Computed values

YCu3BeS4 [Pc] by DFT-PBE → calculated VBM–CBM gap 1.3 eV